DFT results

Crystal, Space group, Case, Method, Remark, Result
Ni, Fm-3m, "free-standing 0.4 nm thick (111) film, 2 atomic layers", r2SCAN on rescaled PBEsol geometries, -, density of states at the Fermi level 1.12 states/(eV atom)
ZrN, "Fm-3m, cubic", "randomly distributed substitutional Ti on Zr sites, concentration 6% on the zirconium sublattice, 2.9 per 100 sites overall", r2SCAN on PBEsol geometries, -, density of states at the Fermi level 0.33 states/(eV atom)
PtAl2, "Fm-3m, cubic", "freestanding [110]-oriented nanowire, 0.46 nm in diameter,, 4 atoms/cell, cell formula Al3Pt", PBEsol + non-self-consistent spin-orbit coupling on rescaled r2SCAN geometries, -, density of states at the Fermi level 1.01 states/(eV atom)
Al3Sc, "Pm-3m, cubic", "randomly distributed substitutional Nb on Sc sites, concentration 23% on the scandium sublattice, 5.8 per 100 sites overall", PBEsol, -, density of states at the Fermi level 0.36 states/(eV atom)
ZrSi2, "Cmcm, orthorhombic", "self-supporting film (orientation (010), thickness 1.73 nm), 11 atomic planes, both surfaces ending in Si 2.14 Å above the adjacent Zr plane as cut", RPBE on rescaled r2SCAN geometries, -, density of states at the Fermi level 0.491 states/(eV atom)
Co65Ta35 in amorphous form, -, "melt-quenched, ferromagnetic initial moments", LDA on PBEsol geometries, from only two cells; a learned potential made the glass, density of states at the Fermi level 1.1 states/(eV atom)
WC, "P-6m2, hexagonal", "randomly distributed substitutional Mo on W sites, concentration 6% on the tungsten sublattice, 2.9 per 100 sites overall", r2SCAN on PBEsol geometries, -, density of states at the Fermi level 0.14 states/(eV atom)
Ir, Fm-3m, "randomly placed In atoms on Ir sites, 2.9 per 100 lattice sites", r2SCAN on PBEsol geometries, -, density of states at the Fermi level 0.85 states/(eV atom)
TaP, I41md, "free-standing 1.14 nm thick (001) film, 8 atomic layers, unlike faces with the top one Ta-terminated, with 9 H atoms/nm² adsorbed in an ordered layer on the top face", PBEsol + non-self-consistent spin-orbit coupling on rescaled r2SCAN geometries, -, density of states at the Fermi level (per atom of the conductor) 0.471 states/(eV atom)
Ni3Al, "Pm-3m, cubic", "randomly distributed substitutional Al on Ni sites, 4% Ni-site defects, equivalent to 2.9 in every 100 lattice sites, spins initialized ferromagnetically", r2SCAN on PBEsol geometries, "any ferromagnetism of this host is weak, and may not be real; this functional tends to overestimate metals' moments", density of states at the Fermi level 0.59 states/(eV atom)
RuAl, Pm-3m, "free-standing 4.01 nm thick (110) film, 19 atomic layers", PBEsol + non-self-consistent spin-orbit coupling on rescaled r2SCAN geometries, a slightly lower magnetic state may exist, density of states at the Fermi level 0.829 states/(eV atom)
W, "Im-3m, cubic", "self-supporting film (orientation (110), thickness 1.12 nm), 5 atomic layers thick, top surface covered by an ordered chlorine overlayer at 7 atoms nm⁻²", PBEsol on rescaled r2SCAN geometries, -, density of states at the Fermi level (per atom of the conductor) 0.643 states/(eV atom)
CuAl2, "I4/mcm, tetragonal", "randomly distributed substitutional Rh on Cu sites, concentration 9% on the copper sublattice, 2.9 per 100 sites overall", LDA on PBEsol geometries, -, density of states at the Fermi level 0.35 states/(eV atom)
Al, Fm-3m, "randomly placed W atoms on Al sites, 12.0 per 100 lattice sites", LDA on PBEsol geometries, -, density of states at the Fermi level 0.43 states/(eV atom)
Cu3Al, "Pmmn, orthorhombic", "freestanding [010]-oriented nanowire, 0.77 nm in diameter,, repeat unit Al5Cu15 (20 atoms), axes chosen so that a is shorter than b", PBEsol on rescaled r2SCAN geometries, -, density of states at the Fermi level 0.489 states/(eV atom)
Cu2Al3, "P-3m1, trigonal", "self-supporting film (orientation (10-10), thickness 2.91 nm), 25-layer slab, Al-terminated on both sides", PBEsol on rescaled r2SCAN geometries, -, density of states at the Fermi level 0.281 states/(eV atom)